DFT results

compound & symmetry & theory & result \\
\hline
ScNbNi2Sn2 & R3m & r2SCAN & field gradient Vzz (Sc) 0.65 ×10²¹ V/m²; field gradient's asymmetry (Sc) 0.00; quadrupole coupling size (Sc) 3.45 MHz; highest NQR line (Sc) 0.740 MHz; field gradient Vzz (Nb) -2.59 ×10²¹ V/m²; field gradient's asymmetry (Nb) 0.00 \\
K2Ru3O8 & C2/m & r2SCAN & electrons per atom (filled shells, K 3p) 6.0; band centre from the valence band top (filled shells, K 3p) -12.68 eV; electrons per atom (filled shells, Ru 4d) 5.7; band centre from the valence band top (filled shells, Ru 4d) -4.15 eV; electrons per atom (filled shells, O 2p) 4.8; band centre from the valence band top (filled shells, O 2p) -4.00 eV \\
ScZn$_{11}$ & I4$_1$/amd & r2SCAN & plasma frequency 3.86 eV; rms Fermi velocity 6.10 ×10⁵ m/s; resistivity times mean free path 21.7 ×10⁻¹⁶ Ω m²; lowest plasma frequency 3.55 eV; highest plasma frequency 4.42 eV; resistivity times mean free path along best axis 17.2 ×10⁻¹⁶ Ω m² \\
MnPd7As2Te2 & I4/mmm & r2SCAN & sizes of spin moments (with spin-orbit coupling, Mn) 4.23 μB; net spin moment (with spin-orbit coupling) 4.49 μB per formula unit \\
BCuF$_5$ & C2/c & r2SCAN+U & largest spin moment within a sphere 0.80 μB; mean spin splitting in the top 1 eV of filled states 0.047 eV; mean spin splitting in the bottom 1 eV of empty states 0.036 eV; best other order less best altermagnet -0.2 meV per magnetic atom \\
YMg2Ag2 & I4/mmm & r2SCAN & states at the Fermi level 0.56 per eV per atom \\
AlO$_8$Pt$_3$Rb & Cm & r2SCAN shifted to the HSE06 gap & refractive index at long wavelengths 2.38; electronic permittivity 5.69; refractive index at 589 nm 2.51; birefringence at long wavelengths 0.187; birefringence at 589 nm 0.210; Abbe number 13 \\
Mn4InSnC2 & P-6m2 & r2SCAN & shear modulus 61.3 GPa; Young's modulus 155 GPa; Poisson ratio 0.27; density 7.49 g/cm³; hydrostatic bulk modulus 110 GPa; universal anisotropy index 0.76 \\
ordered Hg$_{0.5}$Cd$_{0.5}$Se & R3m & r2SCAN+rVV10 & elastic constant (C11) 77.1 GPa; elastic constant (C12) 45.0 GPa; elastic constant (C13) 39.7 GPa; elastic constant (C33) 79.6 GPa; elastic constant (C44) 11.5 GPa; elastic constant (C14) -6.3 GPa \\
Sc4SiTe3 & I4/mmm & r2SCAN & shear modulus 41.2 GPa; Young's modulus 103 GPa; Poisson ratio 0.25; density 5.02 g/cm³; hydrostatic bulk modulus 67.0 GPa; universal anisotropy index 0.77 \\
AsLaRh$_3$ & I4mm & r2SCAN & states at the Fermi level per eV per atom of its element (La 5d) 0.20; states at the Fermi level per eV per atom of its element (La 4f) 0.066; states at the Fermi level per eV per atom of its element (Rh 4d) 0.61; states at the Fermi level per eV per atom of its element (As 4s) 0.039; states at the Fermi level per eV per atom of its element (As 4p) 0.25 \\
KO$_6$Se$_2$Tl$_3$ & P$\bar{3}$m1 & r2SCAN & mean electron effective mass 1.10 m_e \\